Calculated properties

formula  space group  system  method  remark  result
monoclinic Lu₄SiCCl₄  P2/m  -  PBEsol+D3  -  average volume per atom 21 Å3/atom
SrHI  -  Se substituting for I in a sheet, 1 in 8  HSE06  doubtful: two programs disagree under PBEsol  largest single-site spin moment (m_max) 0.703 μ_B
tetragonal platinum monosilicide  I4/mcm  (100) surface plane, 8.2 Å thick film  r²SCAN+SOC  doubtful: it includes the strain energy of another functional's geometry  surface energy per unit area 1.3 J/m2
monoclinic InBi₃S₆  Cm  I incorporated on the S sublattice (site 3 of 6), 1 out of 18  HSE06+D3(BJ)  doubtful: it includes the strain energy of another functional's geometry  substitutional energy 0.7 eV
SrIr2O6  P-31m  -  HSE06  -  largest single-site spin moment (m_max) 1.081 μ_B
orthorhombic SnVW₂S₈  Imm2  neutral vanadium-on-W antisite defect, 24-atom supercell, elemental reference states  vdW-DF-cx  doubtful: it includes the strain energy of another functional's geometry  defect formation energy -0.3 eV
tetragonal Ni₅Pt₆Co  P4/mmm  neutral missing Ni atom (site 2 of 3), cell size N_atoms = 48  r²SCAN+rVV10  -  DOS near E_F (about ±0.4 eV) 0.950 states/eV per atom; degree of spin polarisation around E_F -58.04 %; M_tot per cell 34.99 μ_B; largest single-site spin moment (m_max) 2.228 μ_B
monoclinic In₂B₂As₃Sb  Cm  (010) surface plane, 3.7 Å thick film  EV93  -  calculated direct gap E_g,dir 1.416 eV
orthorhombic ZrPbSc₂O₆  Pmn2₁  S incorporated on the O sublattice (site 1 of 4), 1 out of 24  r²SCAN+rVV10  doubtful: it includes the strain energy of another functional's geometry  substitutional energy 3.7 eV
tetragonal SnHg₂SiP₄  I4̄  -  r²SCANh  -  calculated widest gap in the density of states around E_F 1.294 eV; calculated E_gap (HOMO-LUMO) 1.294 eV
CoNi5  P4/mmm  -  PET-OMat-S (machine-learned potential)  -  average volume per atom 11 Å3/atom
orthorhombic Zn₆S₅Se  C222  neutral interstitial Se, 24-atom supercell, elemental reference states  r²SCAN  -  defect formation energy 3.0 eV
HfAuN  I4/mmm  -  GGA-PBEsol  -  average volume per atom 16 Å3/atom
rhombohedral KIBr₂  R3̄m  -  SCAN  doubtful: it includes the strain energy of another functional's geometry  ΔH_f -1.2 eV atom⁻¹
orthorhombic Pb₂Cs₂I₃Br₃  Pmc2₁  -  r²SCAN  -  ΔH_f -1.5 eV atom⁻¹
monoclinic Pt₂La₈Se₂TeS₃  C2/m  -  HSE06  doubtful: it includes the strain energy of another functional's geometry  enthalpy of mixing ΔH_mix from the Imma end members La₄PtSeS₂ and La₄PtSeTe₂ 18.11 meV/atom
cubic Ta₄SiSe₈  F4̄3m  As incorporated on the Si sublattice, 1 out of 4  GGA-PBEsol  -  substitutional energy 0.1 eV
monoclinic NbCaSr₂O₆  P2₁/c  neutral missing O atom (site 2 of 3), cell size N_atoms = 40  r²SCAN  -  DOS near E_F (about ±0.4 eV) 0.762 states/eV per atom
hexagonal WTaCN  P6̄m2  (112̄0) surface plane, 4.4 Å thick film  r²SCAN  -  E_vac − E_F 4.4 eV
rock salt americium monophosphide  -  -  HSE06  -  magnetization M 3.0 μB/atom
1T-TaS2  P-3m1  Zn substituting for Ta, 5.56% Zn  rVV10  doubtful: the cells may differ in a second way, such as a distortion that only some of them made, so their differences needn't come from the stated change  DOS near E_F (about ±0.4 eV) 0.441 states/eV per atom
orthorhombic WBa₂O₅  Pnma  Ti incorporated on the W sublattice, 1 out of 4  TM  -  M_tot per cell 2 μ_B; largest single-site spin moment (m_max) 0.592 μ_B
trigonal ZnCd₃S₂Se₂  P3m1  Bi incorporated on the Se sublattice (next to 4 Cd), 1 out of 8  BLYP  doubtful: the moment doesn't fit the electron count, so bands are partly filled on this k-mesh  M_tot per cell 0.619 μ_B; largest single-site spin moment (m_max) 0.290 μ_B
triclinic AlIn₅P₃As₃  P1  N incorporated on the P sublattice (site 3 of 3), 1 out of 6  PET-MAD-S 1.6 (machine-learned potential)  -  substitutional energy 0.9 eV
tetragonal La₂MgSiO₆  I4/m  -  r²SCAN  -  ΔH_f -3.5 eV atom⁻¹
monoclinic Pb₃STeSe  C2/m  -  r²SCAN  -  average volume per atom 30 Å3/atom
Rh4Cu5  I4/mmm  neutral Cu vacancy (next to 4 Cu and 8 Rh), 27-atom cell, Rh-rich  HSE06  doubtful: it includes the strain energy of another functional's geometry  defect formation energy 1.5 eV
orthorhombic Al₉NbTi₂  Immm  (001) surface plane, 17.2 Å thick film  PET-MAD-S 1.6 (machine-learned potential)  -  surface energy per unit area 1.9 J/m2
orthorhombic Al₆CuCo₅  Cmmm  (010) surface plane, 6.1 Å thick film  GGA-PBEsol  doubtful  DOS near E_F (about ±0.2 eV) 0.552 states/eV per atom
tetragonal Al₂ZnPtY  I4mm  (100) surface plane, 10.2 Å thick film  HSE06  -  DOS near E_F (about ±0.2 eV) 0.516 states/eV per atom
monoclinic MnTiO₄  P2₁/c  S incorporated on the O sublattice (next to 1 Mn and 2 Ti), 1 out of 24  HSE06  -  a 5.405 Å; lattice parameter b 4.545 Å; unit-cell edge length c 5.389 Å; avg. dopant–NN distance (3 neighbors) 2.208 Å; per-atom volume change ΔV/V_0 3.573 %
monoclinic Ta₂TiC₂  C2/c  (110) surface plane, 4.4 Å thick film  GGA-PBEsol  -  surface energy per unit area 3.5 J/m2